At the PBEsol level, Mg2AsI (R3m) (+1.5% uniaxial strain along [11-20]) shows a lowest q = 0 optical phonon frequency ν_opt (minus sign if imaginary) of 38.25 1/cm. At the MACE-MPA-0+D3(BJ) (machine-learned potential) level, Sc4HfZrO10 (Amm2, orthorhombic) shows a lowest q = 0 optical phonon frequency ν_opt (minus sign if imaginary) of 102.6 1/cm.